Al(CH₃)₂Cl* dissociation to Al(CH₃)₂* and Cl* on the Al/Sc-terminated Al₃Sc(111) surface at a preadsorbed CH₃ coverage of 8.6 nm⁻², supercell area of 1.16 nm² / rev-vdW-DF2 (remark: this method missed its lab check on clean surfaces' barriers) / activation energy (E_a) relative to the adsorbed reactant state 1.33 eV / saddle-point energy with respect to the gaseous reactant 0.69 eV
β-Si₃N₄(0001) (6.0 NH₂/nm², 6.0 NH/nm²), C atom (in a molecule with no bond to the surface; bonded to H, C and 2 Co) of intact adsorbed dicobalt hexacarbonyl tert-butylacetylene, 0.67 nm⁻² coverage / r2SCAN on r2SCAN+rVV10 geometries / ground-state QTAIM charge of C -0.27 e
fluorinated m-HfO₂(1̄11) (18.3 F/nm²), one impact of a neutral 25 eV He atom, incidence ⊥ surface, F 1.14 Å off the incident axis at height 1.0 Å, Hf 1.30 Å off it at depth 0.5 Å, slab T = 0 K, depth from the top host atom (+ below, − above) / r2SCAN molecular dynamics (remark: the total energy wasn't well conserved; one trajectory, not a mean) / ΔPE at 0.4 fs 0.01 eV / ΔPE at 2.2 fs 0.08 eV / ΔPE at 4.1 fs 0.78 eV / ΔPE at 6.1 fs 3.58 eV / ΔPE at 8.1 fs 4.02 eV / ΔPE at 10.2 fs 3.23 eV
OCH₃-functionalized α-cristobalite SiO₂(101) (4.9 groups/nm²), C atom (in C6H6N; bonded to H and 2 C; one of 5 alike) of reacted aniline (split into C7H9N (with CH3 from the slab, with no bond to the surface) and H (on O)), 0.61 nm⁻² coverage / PBEsol ΔSCF on r2SCAN+rVV10 geometries (remark: not checked against measurements; other products may be lower) / C 1s XPS chemical shift vs. C bonded to H and 2 C in gaseous aniline, mean of 5 such atoms -0.85 eV
the reaction SiH4* → SiH3* + H* on Ni-terminated δ-Ni2Si(100) (axes b < a < c) precovered with 2.9 PF3 per nm², 1.05 nm² cell / RPBE//rev-vdW-DF2 / activation energy (E_a) relative to the adsorbed reactant state 0.02 eV / saddle-point energy with respect to the gaseous reactant -0.85 eV / change in transition-state energy from the clean surface, with both energies relative to the gas 0.23 eV
the reaction H2O2* → OOH* + H* on Rh(111) precovered with 1.9 (Cp) per nm², 1.57 nm² cell / harmonic transition-state theory on r2SCAN+rVV10//rev-vdW-DF2 (remark: the same calculation in rev-vdW-DF2 missed its lab check on clean surfaces' barriers; the slab's lower magnetic state isn't used; may be too fast, as any rise to the separated fragments isn't counted; a reactant or product has no intact minimum; further bonds break past the saddle) / lg(k_fwd/s⁻¹) at 200 °C 8.5 / lg(k_fwd/s⁻¹) at 300 °C 9.3 / lg(k_fwd/s⁻¹) at 400 °C 9.8
Mg on Hf's site in a stack of amorphous HfO2 and amorphous SiO2 between TiN(001) electrodes with 1.7 more O per nm², 2.5 Å from the electrode's outer plane at interface 1 (with the amorphous HfO2), at a site bonded to 1 N + 6 O, 8.6×10¹³ per cm² / r2SCAN (remark: one site in one model) / Bader electron transfer from the defect to the electrode -0.86 / minimum bond length at the Mg atom (Mg–O bond) 2.000 Å / Bader partial charge of Mg 1.76 e
the reaction Co(CH3N(CH3)CH2CHN(CH3)CH3)Cl2* → CoCl2* + CH3N(CH3)CH2CHN(CH3)CH3* on Co(0001) / optB88-vdW//rev-vdW-DF2 (remark: this method puts whole depositions too far uphill) / reaction energy with each species adsorbed separately -0.65 eV